Calculated properties

rhombohedral InTe (#160), atomically thin sheet, layer number N = 1 by HSE06@PBE → IP 5.8 eV
tetragonal Mg₄Ir₁₀CoNiB₄ (#83) by r2SCAN+rVV10 (remark: doubtful: it includes the strain energy of another functional's geometry) → ΔE_mix vs. P4/mbm Mg₂Ir₅NiB₂ and P4/mbm Mg₂Ir₅CoB₂ -3.644 meV/atom
tetragonal WSi₂ (#139), As incorporated on the Si sublattice, with 5.56% arsenic by PBE → D(E) averaged from about 0.4 eV below to about 0.4 eV above EF 0.174 states/eV per atom
MgAlInS4 (Imma) by RPBE → calculated band-gap energy 1.7 eV